Calculated properties

According to DFT-r2SCAN, the yttrium niobium nitride YNbN2 [P6_3/mmc] has a calculated least direct gap of 0.43 eV.

According to DFT-HSE06, the strontium lutetium tantalum oxide Sr2LuTaO6 [R-3] has a calculated least direct gap of 5.43 eV.